{"compound": "Ba2NbO4", "space_group": "I4/mmm", "method": "PBEsol", "minimum plasma energy ħω_p over all directions [eV]": 2.48, "highest Drude plasma frequency along any direction [eV]": 3.47, "plasma frequency along the a axis [eV]": 3.47, "b-axis plasma energy ħω_p [eV]": 3.47, "plasma frequency along the c axis [eV]": 2.48, "rms Fermi velocity [10⁵ m/s]": 4.09}
{"compound": "Fe5SiB2", "space_group": "I4/mcm", "method": "r2SCAN", "V/N [A^3/atom]": 10}
{"compound": "intermetallic ScAg3", "space_group": "#59", "method": "r2SCAN, from the optical spectrum", "free-carrier plasma frequency ωp [eV]": 4.56}
{"compound": "Pb7Ti3O20", "space_group": "Cmmm", "method": "r2SCAN, of the electrons alone, at long wavelengths", "birefringence": 0.147, "RI": 2.579}
{"compound": "Ag2CdSSiTe3", "space_group": "#1", "method": "r2SCAN with independent particles and HSE06's gap", "polarization-dependent absorption edge shift [eV]": 0.31, "IPA optical dielectric constant": 7.80, "theoretical maximum solar cell efficiency for a film 500 nm thick [%]": 22.7, "α at λ = 589 nm [per μm]": 2.18}
{"compound": "chalcopyrite silver aluminum telluride", "method": "r2SCAN", "remark": "without LO-TO splitting", "ω_max(Γ) [cm⁻¹]": 314}
{"compound": "layered perovskite strontium pyroniobate", "space_group": "#36", "system": "(0 1 0) face", "method": "r2SCAN", "specific surface energy [J/m²]": 0.5}
{"compound": "Na6SrBr8 (sodium strontium bromide)", "space_group": "#225", "method": "an optimally tuned hybrid (PBE-based)", "optimally tuned αSR [%]": 52.3, "Wannier spread Ω of the orbital used for tuning [Å²]": 1.79}